DFT results

With PBEsol, we obtain for RuB4 (Pnnm) (at 2 GPa) a calculated band gap of 0.00 eV.
Calculations on RbBiF6 (R-3) with HSE06@PBE yield a calculated band gap of 5.43 eV.
Calculations on half-Heusler LaPtBi (F-43m) with LAK yield a calculated band gap of 0.00 eV.
Calculations on YTaO4 (P-4m2) with PBEsol yield a calculated band gap of 2.30 eV. As measured, YTaO4 (phase not stated) has an optical gap of 5.0 eV (luminescence excitation spectrum).
Calculations on Hf3Ti2MoN6 (Pm) with r2SCAN yield a calculated band gap of 0.00 eV.
Calculations on ReMoO6 (Pmm2) (-3% uniaxial strain along [010]) with PBEsol yield a calculated band gap of 0.00 eV.
With SCAN, we obtain for Mo4SeTe7 (Pm) (-1.6% biaxial strain in the (001) plane) a calculated band gap of 0.77 eV.
Calculations on Sr2HfSnO6 (I4/m) with RPBE yield a calculated band gap of 3.56 eV.
With PBE, we obtain for Ge3Si3N8 (P-6) (-2.25% biaxial strain in the (0001) plane, other dimensions held) a calculated band gap of 3.51 eV.
With PBE, we obtain for GaAl2P2As (Imm2) a calculated band gap of 1.46 eV.
With PBE, we obtain for Y2Zr3Al3 (Amm2) (-2% biaxial strain in the (010) plane) a calculated band gap of 0.00 eV.
Calculations on W2Se3Te (P3m1) (at 4 GPa) with mBJ yield a calculated band gap of 0.79 eV.
With r2SCAN, we obtain for TiVO4 (C2/c) a calculated band gap of 0.00 eV.
Calculations on K2TaNbO6 (R3m) with HSE06@PBE yield a calculated band gap of 3.76 eV. In experiments on KTa0.5Nb0.5O3 (alloy), the band gap is 3.6 eV.
With optB88-vdW, we obtain for Mn3Pd3AsP2 (P-62m) a calculated band gap of 0.00 eV.
Calculations on 2H-WSe2 (-1.5% biaxial strain in the (0001) plane) with PBE+D3(BJ) yield a calculated band gap of 0.89 eV. In experiments on unstrained WSe2 (2H, P63/mmc), the band gap is 1.2 eV (bulk, indirect).